{"compound": "TlTaS4", "space_group": "C2/c", "method": "r2SCAN+rVV10", "thallium 6s occupation number per atom": 1.9, "band center ε_6s − E_VBM of occupied Tl states [eV]": -4.21, "thallium 6p occupation number per atom": 0.9, "tantalum 5d occupation number per atom": 3.6, "sulfur 3p occupation number per atom": 4.4, "band center ε_3p − E_VBM of occupied S states [eV]": -2.92}
{"compound": "Ba2AlBiAs", "space_group": "P21/m", "method": "r2SCAN+rVV10", "barium 5p occupation number per atom": 6.0, "barycentre of the filled part of the Ba 5p band referenced to the Fermi energy [eV]": -14.13, "aluminum 3p occupation number per atom": 2.4, "bismuth 6s occupation number per atom": 1.7, "barycentre of the filled part of the Bi 6s band referenced to the Fermi energy [eV]": -11.26, "bismuth 6p occupation number per atom": 4.1}